Computed values

Compound, Symmetry, System, Theory, Result
LiHgSCl, R3m, -, r²SCAN+rVV10, hole eff. mass (ab plane) 0.37 mₑ; hole effective mass along c 29 mₑ
Sn2In2RbBr7, Imm2, -, r²SCAN+rVV10, Sn–Br nearest-neighbor distance 2.70 Å; In–Br nearest-neighbor distance 2.98 Å; Rb–Br nearest-neighbor distance 3.61 Å
ZnRu6V5, Immm, Mössbauer hyperfine parameters of 99Ru, r2SCAN, average Mössbauer isomer shift (IS) referenced to ruthenium metal -0.01 mm/s
Nb2MnSr3O9, P-3m1, -, r²SCAN+U, mean atomic volume 13.3 A^3/atom
Sn2AgGeAs4, I-42m, -, r²SCAN+rVV10, small-sphere absorption in water over the 400–700 nm range 9.8 μm²/μm³; small-sphere absorption in water over the 700–1350 nm range 6.9 μm²/μm³
alpha-In2CdSe4, -, -, r²SCAN+rVV10, energy separation between the two highest valence bands 0.00 eV
molybdomenite (PbSeO3), -, -, r2SCAN, in-plane electron mass 0.44 mₑ; electron DOS effective mass 0.57 mₑ; effective density of states for electrons at T = 300 K 1.1e+19 cm^-3; energy separation between the two lowest conduction bands 0.55 eV; mh 1.8 mₑ; hole effective mass parallel to the layers 2.5 mₑ
ScNa2Cl5, Cmcm, -, r²SCAN+rVV10 shifted to the HSE06 gap, "E_onset (direct absorption, α = 1/μm) 5.42 eV; theoretical energy difference ΔE (absorption onset minus band gap) 0.33 eV; E_onset (direct absorption, α = 10/μm) 5.63 eV; coefficient of direct absorption for 589 nm light 0.00 per μm; ideal solar cell efficiency for a 0.5 μm thick absorber with direct absorption only 0.0 %"
ZnRhLa3, C2/m, -, r2SCAN, Vzz(Rh) -14.3 ×10²¹ V/m²; electric field gradient asymmetry η at the rhodium nucleus 0.00; Vzz(Zn) 1.86 ×10²¹ V/m²; electric field gradient asymmetry η at the zinc nucleus 0.10; absolute value of the nuclear quadrupole coupling constant of zinc 5.48 MHz; max. NQR freq. (Zn) 1.64 MHz
H2Se, Pbcm, -, r²SCAN+rVV10 shifted to the HSE06 gap, "E_onset (direct absorption, α = 1/μm) 4.75 eV; theoretical energy difference ΔE (absorption onset minus band gap) 0.06 eV; E_onset (direct absorption, α = 10/μm) 4.99 eV; coefficient of direct absorption for 589 nm light 0.00 per μm; ideal solar cell efficiency for a 0.5 μm thick absorber with direct absorption only 0.0 %"
CuBiCaS3, P21/m, -, r²SCAN+SOC, Eg (r2SCAN+SOC) 0.59 eV
Rb2TeI4, I4/mmm, -, r²SCAN+rVV10, n(I 5p) per atom summed over filled states 5.4; normalized first moment of the occupied I 5p projected density of states about the VBM -1.85 eV
NbCrScO6, P-31c, -, r²SCAN+U, linear pressure coefficient of Eg 2.1 meV/GPa; theoretical bandgap volume deformation potential αV -0.38 eV; theoretical volume deformation potential of the minimum direct band gap -0.27 eV; volume scaling exponent of the magnetic moment 0.42; bulk modulus −V(∂P/∂V) 182 GPa
MgTeO4, Cmmm, -, HSE06, theoretical energy band gap 2.77 eV
CsCeAuS3, P21/m, -, r²SCAN+rVV10, average partial charge on cesium by Bader partitioning 0.82 e; average partial charge on cerium by Bader partitioning 1.94 e; average partial charge on gold by Bader partitioning 0.06 e; average partial charge on sulfur by Bader partitioning -0.94 e
TlCd3La4, R-3m, -, r2SCAN, La-5d N(EF) per eV per La atom 1.16; La-4f N(EF) per eV per La atom 0.14; Cd-4d N(EF) per eV per Cd atom 0.012; Tl-6s N(EF) per eV per Tl atom 0.036; Tl-6p N(EF) per eV per Tl atom 0.80